With rigid-ion Morse (force field), we obtain for ZrSn3O8 [I-42m] (remark: doubtful: the cell and its end members may not have kept one structure) an energy of mixing from ZrO2 and SnO2 in the P42/nmc structure of 21.01 meV/atom.
With DFT-PBEsol, we obtain for zirconium tin oxide (Zr3SnO8) [I-42m] (remark: doubtful: the cell and its end members may not have kept one structure) an energy of mixing from ZrO2 and SnO2 in the P42/nmc structure of -7.970 meV/atom.